First-principles data

r2SCAN on HSE06 geometries gives N on O's site next to Sn on Hf's site in monoclinic HfO2 (space group P21/c) (charge +2, spin 1/2, on the O site with 3 Hf at a mean 2.08 Å, about C1 symmetry, nucleus: Sn with 6 O at 2.01 to 2.21 Å, part of the defect, 3.15 Å from the atom with the most spin) (remark: the isotropic part lacks core polarization) a Fermi contact term of the ¹¹⁹Sn hyperfine interaction of -3.38 MHz and an anisotropic ¹¹⁹Sn hyperfine coupling constant b (A∥ = a + 2b) of -0.97 MHz.
DFT-HSE06 gives the oxygen-vacancy–fluorine complex near the interface of SiO2-capped polar GaN (1.2 Å into the amorphous SiO2 from interface 1, the Ga face, (0001), of GaN against SiO2) (remark: one site in one model; not checked against measurements) a defect passivation energy with a reservoir of F2 molecules and a mid-gap Fermi level in GaN (negative for an exothermic reaction) of -4.70 eV and a HF-based passivation reaction energy with 1/2 H2 by-product (negative if exothermic), Fermi energy at mid-gap of GaN of -1.80 eV.
r2SCAN+rVV10 predicts that a neutral Te atom on Si's site in Si(001)-(2×1):H at an in-plane strain of +3.0% (2.51 nm² cell) (remark: this method missed its lab check) has a segregation energy to the 6th atomic layer from the 9th (negative = energetically favored) of -0.02 eV and a segregation energy from layer 9 to the outermost layer with the H at that surface site desorbed as ½ H2, negative if favored of -1.46 eV.
DFT-HSE06 gives Co on C's site in C (space group Fd-3m) (charge -2, 3 unpaired electrons) (remark: its small supercell probably lowers the symmetry; from a small supercell, whose images affect the defect strongly) a shortest Co–C distance around Co (×4) of 1.76 Å and a spring constant along the Co–C axis for each of the 4 nearest C atoms of 25.5 eV/Å².
transition-state theory with Eckart tunneling on ωB97M-V//ωB97X-D3(BJ) gives the gas-phase abstraction Cu(P(CH3)3)Cp + OH → Cu(P(CH2)(CH3)2)Cp + H2O (remark: not checked against measurements; in ωB97M-V at 300 °C it's limited by collisions, so only an upper bound; overstated, as the saddle lies below the reactants) a log10 of the per-collision reaction probability at 100 °C in the high-pressure limit of 0.0, a log10 of the per-collision reaction probability at 200 °C in the high-pressure limit of 0.0, a log10 of the per-collision reaction probability at 300 °C in the high-pressure limit of -0.2 and a log10 of the per-collision reaction probability at 400 °C in the high-pressure limit of -0.4.
r2SCAN+rVV10 + SOC gives CF on S's site in free-standing monolayer 2H-WS2 (remark: a carrier spreads over the cell; such values missed their lab check) an ε(0/−) − E_v of 0.46 eV, an E_c − ε(0/−) of 1.25 eV and an ε(0/-1) − E_vac of -5.26 eV.
B3LYP-D4/C-PCM gives the sixth transition state in the aqueous cleavage of the Si-N bond of SiF2-NH in the ring SiF2NH(SiH2NH)3 (a cluster model of silicon nitride) by water (helped by H3PO4) (3 further explicit waters, etchant at 1 mol/L, associative path; at this point: 3 H transfers) an interatomic distance r(Si-N) for the bond to the departing group of 1.929 Å and a magnitude of the unstable-mode frequency of 318 cm⁻¹.
r2SCAN+rVV10 predicts that an adsorbed W 4-mer on clean rutile-type TiO2(110) (lowest form found, unreacted with the surface) (remark: this method missed its lab check; rests on an intact structure that is metastable against reacting with the surface; depends on the slab's thickness) has an E_b/n relative to isolated adatoms (positive = attractive) of 1.61 eV, a detachment energy of one atom to an isolated adatom of 2.97 eV and an energy required to break up into separate 2- and 2-atom clusters on the surface of 3.08 eV.
HSE06 ΔSCF on r2SCAN+rVV10 geometries gives an N atom (in C6H18N3Sn; bonded to 2 C and Sn; one of 3 alike) of the adsorbed product of the step Ge-H* + Sn(NMe2)4 → Ge-Sn(NMe2)3* + HNMe2 on Ge(100)-(2×1):H with H–Ge–Ge–H dimers (coverage 0.78 per nm²) (remark: not checked against measurements; the product may have lower forms) a N 1s core-electron binding energy shift (ΔCEBE) relative to N attached to 2 C and one Sn in gaseous Sn(N(CH3)2)4 of -1.28 eV.
r2SCAN+rVV10 predicts that the etch step (*N)(*O)2Si(OH) + H2O(g) → (*O)2Si(OH)2 + *NH (H2O breaking the Si-N back bond) on amorphous Si2N2O terminated with 1.7 NH2, 3.4 OH and 3.4 NH groups per nm² (at the Si that starts bonded to O at 1.62, O at 1.63, O at 1.63 and N at 1.71 Å, whose 1.71 Å bond breaks, 1.18 nm² cell) (remark: its edge-sharing tetrahedra may be unusually reactive; one patch of a glass that a learned potential made; one site of one small amorphous model; the surface is metastable, as it has a lower form) has a Si–O distance of the newly created bond at the product geometry of 1.65 Å and a N–H distance of the newly created bond at the product geometry of 1.01 Å.
HISS gives an In–N defect pair (In_{Ga}–N_{i}) in GaN (net spin 1 μB at charge +2 and 2 μB at charge +1) (remark: the pair isn't bound at some charges) a ΔQ (+2/+1) of 2.50 amu^½ Å and a maximum atomic displacement between charge states +2 and +1 of 0.19 Å.
r2SCAN+rVV10//rev-vdW-DF2 gives CH3OH adsorbed on Si-terminated HfSi(210) (axes b < c < a) (remark: the same calculation in rev-vdW-DF2 missed its lab check on binding energies) an adsorption Gibbs free energy ΔG_ads(T, p) at T = 200 °C and p = 10 Pa, harmonic approximation of -0.09 eV, an adsorption Gibbs free energy ΔG_ads(T, p) at T = 300 °C and p = 10 Pa, harmonic approximation of 0.14 eV and an adsorption Gibbs free energy ΔG_ads(T, p) at T = 400 °C and p = 10 Pa, harmonic approximation of 0.38 eV.
HSE06 on r2SCAN geometries predicts that bulk GaN (P63mc) in which fluorine occupies 6.25% of the nitrogen positions (impurity density 2.7×10²¹ cm⁻³) (periodic array of neutral dopants, at the undoped r2SCAN lattice, site symmetry m, no spin-orbit coupling) (remark: not checked against measurements; another form is close in energy, and other methods may prefer it) has a valence-band shift ΔE_v relative to the undoped crystal, aligned at the host cores of -0.146 eV, a spectral weight P_Km(k) of the valence band edge state of 83 % and a F character at the top of the valence band of 0.4 %.
r2SCAN molecular dynamics gives one impact of a neutral 50 eV Ar atom on a-SiO2 with 1.4 free OH/nm² (incident at 30° from the normal, on a line that passes 1.65 Å from O 0.6 Å below the top and 1.90 Å from Si 1.2 Å below the top, slab at 0 K, depths below the host's highest atom, negative above it) (remark: one trajectory, not a mean; a learned potential made the glass) an instantaneous penetration depth of the projectile at 26.7 fs of 0.49 Å, an instantaneous penetration depth of the projectile at 31.2 fs of 0.97 Å, an instantaneous penetration depth of the projectile at 53.6 fs of 3.30 Å, an instantaneous penetration depth of the projectile at 60.5 fs of 3.93 Å, an instantaneous penetration depth of the projectile at 96.5 fs of 5.37 Å and an instantaneous penetration depth of the projectile at 240.5 fs of 2.36 Å.
B3LYP-D4/C-PCM gives Si–O bond cleavage in SiF3-OTi(OH)3 (titanium silicate cluster model) by HF with H3O⁺ in aqueous solution (3 further explicit waters, etchant at 1 mol/L, its parts already together, associative path) (remark: this method missed its lab check; the metal has fewer neighbors than in many solids, so may react far more easily than its film; the metal may hold too few waters; forms with a further bridge, which can be much lower, were left out) a Gibbs free energy increase at 25 °C between the two points that define the ωB97M-V barrier of 29.5 kJ mol⁻¹.
DD-RSH-CAM gives a Zn interstitial in ordered AlSb0.125As0.875 (space group F-43m, No. 216) (an ordered alloy) (remark: a further charge may be stable; a lower state may be missing; this method missed its lab check) a highest stable charge q of 2 e and a lowest charge state that is stable of 0.00 e.